Computed values

crystal; space group; system; method; remark; D(E) averaged from about 0.4 eV below to about 0.4 eV above EF [states/eV per atom]
ScAgGa; P31m; neutral H interstitial, 27-atom cell; r2SCAN; -; 0.432
MgYAl; P31m, no. 157; germanium-on-aluminum substitution (next to 3 Mg and 6 Y), 1-in-9 replacement; PBEsol; -; 0.452
delafossite PtCoO2; -; calcium-on-platinum substitution, doped with 14.3% calcium; mBEEF; -; 0.131
Y5Si3; P6_3/mcm, no. 193; palladium-on-yttrium substitution (8-fold site), doped with 5% palladium; HISS; -; 0.336
ordered KNa0.5Li1.5NiO2; C222, no. 21; -; PBEsol; doubtful: the average over energy may be far from the value at the Fermi level itself, and can even change the other way; 0.441
Ti3Zn3N; Fd-3m; -; r2SCAN+SOC; -; 0.683
ordered YAuSi0.5Ge0.5; Cm, no. 8; -; LDA; doubtful: the average over energy may be far from the value at the Fermi level itself, and can even change the other way; 0.452
ZrNb2WN4; P3m1, no. 156; molybdenum-on-niobium substitution (site 1 of 2), 1-in-8 replacement; r2SCAN; -; 0.293
Hf8C3N2; C2/m; -; r2SCAN+D3(BJ)+SOC; -; 0.379
Au6Ag5Sn; C2/m, no. 12; -; r2SCAN; -; 0.272
CaAu; Cmcm, no. 63; neutral missing gold atom, 24-atom host supercell; LDA; -; 0.551
Sc6AsP2Sb3; C2/m, no. 12; neutral oxygen interstitial, 36-atom host supercell; PBEsol; -; 0.317